SiO2 on Si(110), Si dangling bond (backed by three Si, a centre of the Pb family) near the interface, 1.0 Å into the Si from interface 1 by TASK (remark: one site in one model; one charge is only metastable; the same calculation in HSE06 failed its lab check) -> ε(+1/0) − E_VBM, Si -0.25 eV